{"formula": "non-crystalline In35.3Si3.9O60.8", "xc": "r²SCAN+rVV10", "remark": "a learned potential made the glass", "minimum thermal conductivity κ_min at room temperature from the Cahill model [W m⁻¹ K⁻¹]": 0.88, "Cahill-Pohl minimum thermal conductivity at high temperature [W m⁻¹ K⁻¹]": 0.97, "longitudinal acoustic velocity [km/s]": 4.91, "transverse speed of sound [km/s]": 2.44}
{"formula": "non-crystalline Zn11.1Sn10.7Zr8.4Al8.1O61.6", "xc": "r²SCAN+rVV10", "remark": "a learned potential made the glass", "minimum thermal conductivity κ_min at room temperature from the Cahill model [W m⁻¹ K⁻¹]": 1.0, "Cahill-Pohl minimum thermal conductivity at high temperature [W m⁻¹ K⁻¹]": 1.2, "longitudinal acoustic velocity [km/s]": 5.69, "transverse speed of sound [km/s]": 2.93}
{"formula": "amorphous Ge30Se36Te34", "xc": "r²SCAN+rVV10", "remark": "a learned potential made the glass; its conductivities tend to be high", "minimum thermal conductivity κ_min at room temperature from the Cahill model [W m⁻¹ K⁻¹]": 0.25, "Cahill-Pohl minimum thermal conductivity at high temperature [W m⁻¹ K⁻¹]": 0.25, "longitudinal acoustic velocity [km/s]": 2.20, "transverse speed of sound [km/s]": 1.21}
{"formula": "non-crystalline Al14.7Hf12.2Si8.9O64.2", "xc": "r²SCAN+rVV10", "remark": "a learned potential made the glass", "minimum thermal conductivity κ_min at room temperature from the Cahill model [W m⁻¹ K⁻¹]": 1.1, "Cahill-Pohl minimum thermal conductivity at high temperature [W m⁻¹ K⁻¹]": 1.2, "longitudinal acoustic velocity [km/s]": 5.53, "transverse speed of sound [km/s]": 3.05}